{"formula": "Cd3MnSe4", "sg": "P-43m", "xc": "r2SCAN+rVV10 shifted to the HSE06 gap", "RI (long-wavelength limit)": 2.44, "electronic dielectric constant": 5.95, "refractive index at 589 nm": 2.72, "optical absorption edge at 1 μm⁻¹ (direct transitions only) [eV]": 1.89, "calculated offset of the absorption onset above the band gap [eV]": 0.04, "optical absorption edge at 10 μm⁻¹ (direct transitions only) [eV]": 3.22}
{"formula": "Cr2S3", "sg": "R-3m", "xc": "r2SCAN+rVV10 shifted to the HSE06 gap", "RI (long-wavelength limit)": 2.97, "electronic dielectric constant": 8.82, "refractive index at 589 nm": 3.50, "long-wavelength birefringence": 0.294, "birefringence (λ = 589 nm)": 0.346, "optical absorption edge at 1 μm⁻¹ (direct transitions only) [eV]": 2.38}